[PBE] ScBi2AlO6 (scandium bismuth aluminum oxide) (P-6m2, #187): orientationally averaged effective hole mass (harmonic average) = 1.443 m_0, G_Hill = 45.70 GPa, polycrystalline Young's modulus (Hill) = 124.0 GPa, elastic modulus C11 = 178.6 GPa, elastic modulus C12 = 125.4 GPa
[PBEsol+U] CdZnSn4O10 (Amm2) (remark: doubtful): orientationally averaged effective hole mass (harmonic average) = 1.216 m_0
[r2SCAN+D3(BJ)] BaAg2S2 (barium silver sulfide) (P-3m1, #164): orientationally averaged effective hole mass (harmonic average) = 0.425 m_0
[mBJ] Sc2GaAlO6 (scandium gallium aluminum oxide) (Cm, #8) (remark: doubtful): orientationally averaged effective hole mass (harmonic average) = 2.173 m_0
[PBE] C (Fd-3m), -2% biaxial strain in the (001) plane: orientationally averaged effective hole mass (harmonic average) = 0.335 m_0, strain-induced change in total energy = 17.68 meV atom⁻¹, half-trace of the in-plane stress tensor (compression negative) = -24.72 GPa [expt.: unstrained C (diamond, Fd-3m): hole mass 0.75 m_e (300 K, density-of-states)]
[PBEsol] Sc2In2YN5 (scandium indium yttrium nitride) (R3m, #160): orientationally averaged effective hole mass (harmonic average) = 0.410 m_0
[GFN1-xTB (tight binding)] WMoS4 (R3m), +1.2% biaxial strain in the (0001) plane: orientationally averaged effective hole mass (harmonic average) = 0.620 m_0, strain-induced change in total energy = 3.180 meV atom⁻¹, half-trace of the in-plane stress tensor (compression negative) = 2.450 GPa
[LDA (VWN)] potassium chlorostannate (K2SnCl6) (Fm-3m, #225), at 1 GPa (remark: doubtful): orientationally averaged effective hole mass (harmonic average) = 1.199 m_0
[TASK] In3GaTe4 (P3m1), -3% biaxial strain in the (0001) plane, other dimensions held: orientationally averaged effective hole mass (harmonic average) = 0.283 m_0
[PBE] InGa5N6 (Cm): orientationally averaged effective hole mass (harmonic average) = 0.365 m_0
[LDA] Mg4ZnO5 (magnesium zinc oxide) (I4/m, #87), +2% biaxial strain in the (001) plane (remark: doubtful): orientationally averaged effective hole mass (harmonic average) = 2.524 m_0
[LDA (VWN)] Sc2BiO4Br (P4/mmm, #123): orientationally averaged effective hole mass (harmonic average) = 1.298 m_0
[PBEsol] ZnCdSb2O7 (Imma): orientationally averaged effective hole mass (harmonic average) = 2.954 m_0
[r2SCAN] Sr3Sb4 (strontium antimonide) (Fdd2, #43): orientationally averaged effective hole mass (harmonic average) = 0.776 m_0
[PBE+SOC] rock-salt RbBr (Fm-3m): orientationally averaged effective hole mass (harmonic average) = 1.466 m_0
[PBEsol] Si2As3PO14 (P1, #1), +1% biaxial strain in the (001) plane: orientationally averaged effective hole mass (harmonic average) = 2.310 m_0, strain-induced change in total energy = 1.687 meV atom⁻¹, half-trace of the in-plane stress tensor (compression negative) = 2.927 GPa
[r2SCAN] Mo2Se3Te (P3m1), +1% biaxial strain in the (0001) plane, other dimensions held: orientationally averaged effective hole mass (harmonic average) = 0.992 m_0
[TPSS] MgHgW2O8 (P2) (remark: doubtful): orientationally averaged effective hole mass (harmonic average) = 2.287 m_0
[PBEsol] YScGaN3 (yttrium scandium gallium nitride) (I4mm, #107) (remark: doubtful): orientationally averaged effective hole mass (harmonic average) = 0.398 m_0
[PBE] TiZrSi2O8 (I-4m2, #119), on the lattice of HfZrSi2O8: orientationally averaged effective hole mass (harmonic average) = 2.342 m_0
[PBEsol] RbBe2BO3F2 (R32), -3% uniaxial strain along [0001], other dimensions held: orientationally averaged effective hole mass (harmonic average) = 2.574 m_0, strain-induced change in total energy = 1.365 meV atom⁻¹, longitudinal stress in uniaxial tension (+) or compression (−) = -1.058 GPa
[PBE] CaSnO2 (calcium tin oxide) (P4mm, #99) (remark: doubtful): orientationally averaged effective hole mass (harmonic average) = 1.070 m_0
[PBEsol] CaGa2PbO6 (calcium gallium lead oxide) (R-3, #148), at 3 GPa (remark: doubtful): orientationally averaged effective hole mass (harmonic average) = 2.304 m_0
[PBE] ScInN2 (scandium indium nitride) (Cm, #8) (remark: doubtful): orientationally averaged effective hole mass (harmonic average) = 0.623 m_0